Computed values

With DFT (PBEsol), we obtain for CaPbSb4O12 (P-31m, no. 162) (+1% uniaxial strain along [1-100]) an energy relative to the unstrained cell of 0.609 meV/atom and a uniaxial stress, positive in tension of 1.656 GPa.
With GFN1-xTB (tight binding), we obtain for Ti5NbC2N2 (C2, no. 5) (-2% biaxial strain in the (001) plane) an energy relative to the unstrained cell of 9.976 meV/atom and a mean in-plane stress, positive in tension of -7.552 GPa.
With MACE-MPA-0+D3(BJ) (machine-learned potential), we obtain for β-germanium(IV) nitride (P6_3/m, no. 176) (+1% biaxial strain in the (0001) plane) an energy relative to the unstrained cell of 2.636 meV/atom and a mean in-plane stress, positive in tension of 3.358 GPa.
With DFT (PBE), we obtain for a sheet of Re3Te2Se2Br (+0.5% biaxial strain in its plane) an energy relative to the unstrained cell of 0.161 meV/atom and a mean in-plane stress, positive in tension of 0.405 N/m.
With MACE-MPA-0 (machine-learned potential), we obtain for AlFeBi2O6 (R3, no. 146) (+3% uniaxial strain along [0001], other dimensions held) an energy relative to the unstrained cell of 5.400 meV/atom and a uniaxial stress, positive in tension of 4.468 GPa.
Calculations on BST50 (BaSrTi2O6) (Imm2, no. 44) (+3.6% biaxial strain in the (010) plane, other dimensions held) with rigid-ion Morse (force field) (remark: doubtful) yield an energy relative to the unstrained cell of 32.62 meV/atom and a mean in-plane stress, positive in tension of 10.58 GPa.
With PET-OMAD-S (machine-learned potential), we obtain for AlIn5N6 (R3, no. 146) (-3.6% biaxial strain in the (0001) plane, other dimensions held) an energy relative to the unstrained cell of 42.39 meV/atom and a mean in-plane stress, positive in tension of -13.93 GPa.
Calculations on 1T-HfSe2 (P-3m1) (+0.8% uniaxial strain along [11-20]) with DFT-LDA yield an energy relative to the unstrained cell of 0.487 meV/atom and a uniaxial stress, positive in tension of 0.935 GPa.
Calculations on Mo3WSe8 (Pmm2, no. 25) (+2.25% uniaxial strain along [100], other dimensions held) with GFN1-xTB (tight binding) (remark: doubtful: it relaxed to a cell whose proportions differ from the given one's by over 8%) yield an energy relative to the unstrained cell of 4.082 meV/atom and a uniaxial stress, positive in tension of 2.877 GPa.
With DFT (PBE), we obtain for tetragonal tungsten(VI) oxide (P4/nmm, no. 129) (-3% biaxial strain in the (001) plane) an energy relative to the unstrained cell of 31.62 meV/atom and a mean in-plane stress, positive in tension of -10.85 GPa.
With PET-OMat-S (machine-learned potential), we obtain for Ni2Co2SiGe (Pm, no. 6) (+1.5% uniaxial strain along [001], other dimensions held) an energy relative to the unstrained cell of 2.337 meV/atom and a uniaxial stress, positive in tension of 4.312 GPa.
With SevenNet-0 (machine-learned potential), we obtain for ZrHfY4O10 (Amm2, no. 38) (+2.25% biaxial strain in the (100) plane, other dimensions held) an energy relative to the unstrained cell of 16.03 meV/atom and a mean in-plane stress, positive in tension of 6.796 GPa.